Calculated properties

According to HSE06 on r2SCAN geometries, La-substituted cubic SrTiO₃ (Pm-3m) ([La] = 1.0×10²¹ cm⁻³, 6.25% of Sr sites) (periodic array of neutral dopants, at the undoped r2SCAN lattice, no spin-orbit coupling) (remark: this method missed its lab check; forms that distort the whole host were lower) has a Fermi energy EF above the valence-band maximum (VBM) of 3.565 eV, an electron Drude effective mass of 0.689 m_0 and an unscreened plasma frequency of 1.45 eV.
According to TASK on r2SCAN geometries, cubic BN (F-43m) with Se on 6.25% of the N sites (5.3×10²¹ cm⁻³) (periodic array of neutral dopants, at the undoped r2SCAN lattice, no spin-orbit coupling) (remark: the same calculation in HSE06 missed its lab check; the Fermi level is uncertain) has a Fermi energy EF above the valence-band maximum (VBM) of 5.651 eV.